{"formula": "3C-SrIrO3 (100)", "case": "film thickness 5.6 Å", "xc": "DFT (LDA)", "remark": "doubtful: it includes the strain energy of another functional's geometry", "surface energy [J/m²]": 1.5}
{"formula": "Cu2SiS3 (010)", "sg": "Fdd2", "case": "film thickness 16.5 Å", "xc": "SevenNet-l3i5 (machine-learned potential)", "surface energy [J/m²]": 0.3}
{"formula": "KCO2H", "sg": "Cmcm", "case": "(100) surface, 8.8 Å film", "xc": "DFT-r2SCAN", "surface energy [J/m²]": 0.3}
{"formula": "NiAs-type titanium monoselenide (11-20)", "sg": "P6_3/mmc", "case": "film thickness 6.7 Å", "xc": "DFT-r2SCAN", "surface energy [J/m²]": 0.9}
{"formula": "CoMnS3", "sg": "P21/m", "case": "(010) surface, 9.8 Å film", "xc": "DFT-PBEsol", "remark": "doubtful", "surface energy [J/m²]": 0.8}
{"formula": "Ga2AlBAs4 (010)", "sg": "Cm", "case": "film thickness 5.7 Å", "xc": "DFT-r2SCAN", "surface energy [J/m²]": 0.8}
{"formula": "Co2Fe (101)", "sg": "I4/mcm", "case": "film thickness 3.4 Å", "xc": "MACE-MPA-0 (machine-learned potential)", "surface energy [J/m²]": 1.8}
{"formula": "YSc4 (110)", "sg": "I4/mmm", "case": "film thickness 9.3 Å", "xc": "DFT (LDA)", "remark": "doubtful: it includes the strain energy of another functional's geometry", "surface energy [J/m²]": 1.1}
{"formula": "Mg4IrRh3 (10-10)", "sg": "R-3m", "case": "film thickness 6.3 Å", "xc": "DFT-HSE06", "remark": "doubtful: it includes the strain energy of another functional's geometry", "surface energy [J/m²]": 2.0}
{"formula": "Pr2Pt2In (100)", "sg": "P4/mbm", "case": "film thickness 3.9 Å", "xc": "PBEsol+SOC", "surface energy [J/m²]": 1.3}
{"formula": "Nb3W (0001)", "sg": "R-3m", "case": "film thickness 3.7 Å", "xc": "HISS", "remark": "doubtful: it includes the strain energy of another functional's geometry", "surface energy [J/m²]": 2.9}
{"formula": "HfTaVC2 (11-20)", "sg": "R3m", "case": "film thickness 7.8 Å", "xc": "r²SCAN+D3(BJ)-ATM", "surface energy [J/m²]": 3.5}
{"formula": "Ag3Zn2F8 (110)", "sg": "C2/m", "case": "film thickness 11.1 Å", "xc": "WC", "remark": "doubtful: it includes the strain energy of another functional's geometry", "surface energy [J/m²]": 0.3}
{"formula": "SrMgPtGa2 (100)", "sg": "Imm2", "case": "film thickness 4.4 Å", "xc": "TM", "remark": "doubtful: it includes the strain energy of another functional's geometry", "surface energy [J/m²]": 1.0}
{"formula": "CaIrO3", "sg": "R-3", "case": "(0001) surface, 4.8 Å film", "xc": "DFT-r2SCAN", "surface energy [J/m²]": 0.9}
{"formula": "InAlTe3 (010)", "sg": "P2_1/c", "case": "film thickness 4.1 Å", "xc": "DFT-PBEsol", "surface energy [J/m²]": 0.3}
{"formula": "BaSrPdAg (110)", "sg": "F-43m", "case": "film thickness 8.1 Å", "xc": "DFT-HSE06", "remark": "doubtful: it includes the strain energy of another functional's geometry", "surface energy [J/m²]": 0.4}
{"formula": "Zr2Ge (10-10)", "sg": "P-62m", "case": "film thickness 19.2 Å", "xc": "DFT-PBEsol", "surface energy [J/m²]": 2.0}
{"formula": "Ta8Pd (100)", "sg": "I4/mmm", "case": "film thickness 19.3 Å", "xc": "DFT-PBEsol", "surface energy [J/m²]": 3.4}
{"formula": "LiVSe2", "sg": "R3m", "case": "(11-20) surface, 10.1 Å film", "xc": "DFT-HSE06", "surface energy [J/m²]": 0.6}
{"formula": "Mg2Ti4CN", "sg": "P-3m1", "case": "(11-20) surface, 4.6 Å film", "xc": "PET-MAD-S 1.6 (machine-learned potential)", "surface energy [J/m²]": 2.1}
{"formula": "Ta8Ir", "sg": "I4/mmm", "case": "(110) surface, 20.5 Å film", "xc": "DFT-HSE06", "remark": "doubtful: it includes the strain energy of another functional's geometry", "surface energy [J/m²]": 2.9}
{"formula": "InGeTe2 (11-20)", "sg": "R-3m", "case": "film thickness 8.5 Å", "xc": "DFT-r2SCAN", "surface energy [J/m²]": 0.2}
{"formula": "Mo2RuTe4", "sg": "P-1", "case": "(001) surface, 14.1 Å film", "xc": "SCAN+rVV10", "remark": "doubtful: it includes the strain energy of another functional's geometry", "surface energy [J/m²]": 0.4}
{"formula": "Cu3Zn", "sg": "P63/mmc", "case": "(10-10) surface, 8.8 Å film", "xc": "AM05", "remark": "doubtful: it includes the strain energy of another functional's geometry", "surface energy [J/m²]": 1.9}
{"formula": "Na2TlPS4", "sg": "I-42m", "case": "(100) surface, 14.1 Å film", "xc": "SOGGA", "remark": "doubtful: it includes the strain energy of another functional's geometry", "surface energy [J/m²]": 0.3}
{"formula": "SrRuPb2O6", "sg": "P21/c", "case": "(001) surface, 8.3 Å film", "xc": "DFT-PBEsol", "surface energy [J/m²]": 0.6}
{"formula": "Ni2HfSi", "sg": "Pmma", "case": "(001) surface, 18.1 Å film", "xc": "DFT-PBEsol", "surface energy [J/m²]": 2.7}
{"formula": "Y2ZnIn (110)", "sg": "Fm-3m", "case": "film thickness 12.8 Å", "xc": "DFT (LDA)", "remark": "doubtful: it includes the strain energy of another functional's geometry", "surface energy [J/m²]": 1.2}
{"formula": "Ti2PdN (11-20)", "sg": "P6_3/mmc", "case": "film thickness 4.4 Å", "xc": "PET-MAD-S 1.6 (machine-learned potential)", "surface energy [J/m²]": 2.4}
{"formula": "In2Ga2AsSb3", "sg": "P3m1", "case": "(11-20) surface, 8.8 Å film", "xc": "DFT (LDA)", "remark": "doubtful: it includes the strain energy of another functional's geometry", "surface energy [J/m²]": 0.4}
{"formula": "SrSiV2O8 (10-10)", "sg": "P-3", "case": "film thickness 4.6 Å", "xc": "BEEF-vdW", "remark": "doubtful: it includes the strain energy of another functional's geometry", "surface energy [J/m²]": 0.8}